Calculated properties

gaseous FeCpMe(CO)2⁺, cation of: dicarbonyl(cyclopentadienyl)(methyl)iron by ωB97M-V//ωB97X-D3(BJ) => multiplicity of the electronic ground state 2
RhCl3 adsorbed on Al/Rh-terminated RhAl(110) precovered with 3.0 CH3CH(CH2)CH3 per nm², 1.01 nm² cell by optB88-vdW//rev-vdW-DF2 (remark: the same calculation in rev-vdW-DF2 missed its lab check on clean surfaces; the layer rearranges into a higher form than its reference, and a lower one may exist; an adsorbed state may be short-lived; it may split as it lands) => adsorption energy E_ads (negative = bound) -4.69 eV, ΔΔE_ads vs. clean surface (positive = weaker binding) -0.09 eV
formation of RhCl5 from RhCl3 and Cl2 by gas-phase oxidative addition by ωB97M-V//ωB97X-D3(BJ) (remark: this method missed its lab check on activation energies; a ground state's spin is unsure; part of the path wasn't followed, so the barrier may be higher) => enthalpy barrier at 298 K with respect to the free reactants on the triplet potential energy surface 45.5 kJ mol⁻¹
AP-stacked MgBr2-on-HfSe2 bilayer in the AbC CbA registry, sites lettered from the bottom, anions in capitals, strained to a common lattice by LDA (remark: not checked against measurements) => E − E(AbC AcB) 52.97 meV per unit cell, interlayer distance between facing atomic planes 3.677 Å, out-of-plane potential difference (top minus bottom, in vacuum) 122.2 mV
amorphous In-Ga-Zn oxide (In:Ga:Zn = 1:2:1), O atom (bonded to 2 In, 1 Ga and 1 Zn; 2.97 Å from the defect) at interstitial H (charge -1; as a hydroxyl; nearest metals Ga at 2.5 Å, In at 2.7 Å, In at 3.0 Å, Ga at 3.1 Å and Zn at 3.1 Å) by r²SCAN (remark: not checked against measurements; a learned potential made the glass; it may ionize in a larger cell; metals trap two of the electrons, and in HSE06 such forms are almost never as stable as charge +1; without the cell's charged background, about 0.2 eV higher per unit of positive charge; with the core hole its sign may differ) => initial-state O 1s binding energy relative to the average for oxygen in the defect-free film -0.32 eV, initial-state O 1s core-level shift (CLS) from the same atom's binding energy in the pristine structure -0.13 eV
OH-terminated α-cristobalite SiO2(101) with 4.9 OH nm⁻² as single silanols, reaction Zn-O-H* + SiH3(NiPr2) → Zn-O-SiH3* + HNiPr2 (next cycle's ligand exchange; following O-H* + ZnMe2 → O-ZnMe* + CH4 and then O-ZnMe* + H2O → O-Zn(OH)* + CH4; the grafted Zn is bonded to one O and one OH of the surface), 1.63 nm² cell by RPBE//r²SCAN+rVV10 (remark: not checked against measurements; the reference surface relaxed to a lower form) => pre-reaction adsorption energy (negative = energetically favorable) 0.12 eV, energy of reaction ΔE_r (reactants and products both separated) -0.46 eV, energy of the adsorbed products relative to the separated reactants, prior to desorption 0.10 eV, desorption energy E_des of the gaseous product -0.56 eV
C_i near the nitrided SiO2/4H-SiC(11-20) interface, 0.9 Å into the 4H-SiC from interface 2, bonded to 1 O at charge +2, bonded to 1 N + 3 Si at charge -2 by HSE (remark: one site in one model; includes a wider rearrangement of the stack; this method missed its lab check) => trap energy E_T − E_V for the -1/-2 transition, with E_V of 4H-SiC 3.06 eV, ε(-1/-2) relative to the conduction band minimum of 4H-SiC, measured downward 0.08 eV, E(-1/-2) − E_V, with E_V of amorphous SiO2 5.65 eV, E_C − E_t (-1/-2, a-SiO2) 1.82 eV
polar orthorhombic (Pca21) HfO2 with La on 3.12% of the cation sites and P on 3.12% of the cation sites, stress-free, one quasi-random Hf30LaPO64 cell by HSE => mean strain-clamped static permittivity, electronic plus ionic 22.2, static relative permittivity ε_r along the long axis a at constant strain 18.9, ε_b at fixed strain (static) 23.7, static dielectric constant parallel to the polarization axis c at constant strain 24.1
heavily Ge-doped InAlP2 (P-4m2) with 3.12% substitution on the Al sublattice (3.4×10²⁰ cm⁻³), ordered alloy, periodic array of neutral dopants, at the undoped r2SCAN lattice, no spin-orbit coupling by r²SCAN (remark: not checked against measurements) => calculated average energy above E_v of the dopant-induced gap band in the majority-spin channel 1.55 eV, calculated lower edge of the majority-spin in-gap impurity band relative to the VBM 1.32 eV, calculated top of the majority-spin in-gap impurity band relative to the VBM 1.63 eV, fractional occupation of the majority-spin impurity band in the band gap 95 %, Ge contribution to the majority-spin impurity band in the band gap 28 %, combined contribution of the sites adjacent to the Ge dopant to the spin-majority defect band in the gap 43 %
tetragonal GeO2, Hg(Ge) defect, in its lowest form at each charge by HSE (remark: not checked against measurements) => trace of the relaxation volume tensor for q = -2, E_F at the VBM 19.4 Å^3, V_rel (q = -2, E_F = CBM) 2.5 Å^3, dE_f/dε_∥ ((001) biaxial strain, tension positive, charge state -2, E_F = E_VBM) -334 meV/%, formation energy change per unit tensile strain under [100] uniaxial stress, q = -2, E_F at the valence band maximum -92 meV/%
short-circuited Pt(001)/PbTiO3(001)/Pt(001) capacitor with a tetragonal P4mm film, 17 cation planes thick, ending in TiO2, fcc Pt strained to fit the film, abrupt single-domain model, with Al in place of all the outermost cations at its top interface, polarized toward the top interface, reached by spontaneous reversal from the opposite polarity by PBEsol on r²SCAN+rVV10 geometries (remark: not checked against measurements; carriers spilled into the film in r2SCAN+rVV10, so barriers and fields reflect a pinned band edge, not the interface) => shift of the top interface's electron barrier from the stoichiometric interface's (with the stoichiometric capacitor polarized the opposite way) -0.77 eV
bixbyite Y2O3, N(O)–V(O) complex, charge +2, spin 1/2, about C1 symmetry, nucleus: Y with 5 O at 2.22 to 2.34 Å and 1 N at 2.39 Å, 2.39 Å from the atom with the most spin by PBEsol on HSE06 geometries (remark: the isotropic part lacks core polarization) => ⁸⁹Y Fermi contact coupling a_iso 5.03 MHz, ⁸⁹Y dipolar hyperfine coupling constant T (A∥ = A_iso + 2T) -0.64 MHz
m-HfO2, Nb(Hf)–F(i) complex, in its lowest form at each charge by HSE (remark: not checked against measurements) => relaxation volume ΔV_rel of the 0 charge state -0.9 Å^3, rate of change of formation energy with (001) in-plane biaxial tensile strain at charge 0 77 meV/%, dE_f/dε (uniaxial stress ∥ [100], tensile ε > 0, q = 0) 42 meV/%
O vacancy near the amorphous SiO2/β-Ga2O3(-201) interface, 1.7 Å into the β-Ga2O3 from interface 1, at a site bonded to 3 Ga by HSE (remark: one site in one model; a metastable level; a nearby site is lower; a lower state of another sort isn't counted; not converged with the cell's size; this method missed its lab check; includes rebonding) => vertical level above valence band of β-Ga2O3 (charge +1 to +2) 1.46 eV, E_relax after vertical transition (+1 → +2) 1.69 eV, configuration coordinate displacement ΔQ for the +2/+1 transition 8.7 amu^½ Å
amorphous In-Ga-Zn oxide (In:Ga:Zn = 1:4:1), O atom (bonded to 1 In and 3 Ga; 2.76 Å from the defect) at an O vacancy holding one H (charge +1; as H on metal; the missing O was bonded to 3 Ga and 1 Zn; nearest metals Ga at 1.8 Å, Ga at 2.0 Å, Ga at 2.4 Å, Zn at 2.6 Å and Ga at 3.6 Å) by LAK on r²SCAN geometries (remark: such values missed their lab check; a learned potential made the glass) => ¹⁷O quadrupole coupling C_Q (eQV_zz/h) 3.38 MHz
Ni2Al3 [P-3m1], Au on Al's site, the lowest of the inequivalent sites, rich limits set by the pure elements or spontaneous vacancies, ignoring other compounds by PBEsol on r²SCAN geometries (remark: not checked against measurements) => heat of solution of bulk gold at the Ni-rich limit -0.07 eV, heat of solution of bulk gold at the Al-rich limit 0.97 eV
GaAs [F-43m], ordered alloy with Sb substituting for 1 of 8 As atoms, neutral Ga8As7Sb cell of symmetry F-43m, in tension along [111], other stresses relaxed by RPBE => true axial stress σ_t under 1% tensile strain 1.04 GPa, true axial stress σ_t under 2.5% tensile strain 2.54 GPa, true axial stress σ_t under 5% tensile strain 4.81 GPa, true axial stress σ_t under 7.5% tensile strain 6.68 GPa, true axial stress σ_t under 10% tensile strain 8.04 GPa, true axial stress σ_t under 12.5% tensile strain 8.79 GPa
fluorine-terminated silicon (100) in the 2×1 reconstruction (one F at each end of every dimer), one impact of a neutral 25 eV Xe atom, incident along the normal, aimed at a point 0.1 Å from the highest Si atom, on a line that passes 0.59 Å from F 1.5 Å above the top and 0.10 Å from Si at the top, slab at 0 K, at the moment of the greatest force on the projectile by r²SCAN+rVV10 on r²SCAN geometries (remark: not checked against measurements; one trajectory, not a mean) => E_pot relative to the resting slab plus the isolated projectile 4.18 eV
SnO2(110) (rutile, fluorinated, F coverage 9.3 nm⁻²), reaction Sn* + 4 F* + Ga(NMe2)3(g) → Sn vacancy + SnF3(NMe2)(g) + GaF(NMe2)2(g) at a top Sn atom (originally bonded to 5 O and 1 F), 1.29 nm² cell by RPBE//r²SCAN+rVV10 (remark: r2SCAN+rVV10 missed its lab check on which materials etch; sensitive to the slab's thickness) => total reaction energy per atom removed 2.15 eV
HfZrO4 [Pc], Sc(Hf)–Si(Hf) complex, polar orthorhombic phase, Hf and Zr in alternate (001) planes, charge -1, C1 symmetry, local vibrational mode: the highest of 3, mainly a stretch of O-Si by r²SCAN (remark: its lab check passed, but had no case like this; the structure may be metastable in r2SCAN) => Δω_harm (²⁸Si→³⁰Si at defect Si) -4.1 cm⁻¹, harmonic wavenumber shift Δν for ¹⁸O-for-¹⁶O substitution at one oxygen atom 1.67 Å from the defect's silicon -30.7 cm⁻¹
a-InGaO (In:Ga = 2:1), O atom (bonded to 3 In and 1 Ga at 2.10 to 2.24 Å), defect-free, quenched sample 5 by r²SCAN (remark: such values missed their lab check; a learned potential made the glass) => ¹⁷O quadrupole coupling C_Q (eQV_zz/h) 2.66 MHz, quadrupolar asymmetry parameter η_Q 0.73
product complex of the gas-phase ligand exchange Ti(CH3CH(CH3)O)4 + Si2H6 → TiH(CH3CH(CH3)O)3 + CH3CH(CH3)OSiH2SiH3, singlet by ωB97X-D3(BJ) => ΔS(298 K, 1 bar) relative to separated reactants -185.1 J/(mol K), net charge of the first reactant fragment from Hirshfeld population analysis 0.06 e
SiGe [F-43m], lattice Si atom given an initial recoil energy, bonded to 4 Ge, 144-atom cell at 0 K by r²SCAN molecular dynamics (remark: not checked against measurements) => mean threshold displacement energy for any lasting damage, over 6 random directions 17.2 eV, minimum E_d over 10 tried directions, any surviving damage 9.52 eV, ⟨E_d⟩ (Frenkel pair, not necessarily of the recoiling atom), 6 random directions 24.9 eV, lowest TDE for a Frenkel defect, not necessarily of the recoiling atom, of 10 directions sampled 9.52 eV
Ge vacancy near the SiO2/Ge(001) interface, 2.0 Å into the Ge from interface 1, at a site bonded to 4 Ge by r²SCAN (remark: one site in one model; not converged with the cell's size; the same calculation in HSE06 missed its lab check) => effective correlation energy U_eff at charge state -1 -0.01 eV, effective correlation energy U_eff at charge state -2 0.85 eV, effective correlation energy U_eff at charge state -3 0.87 eV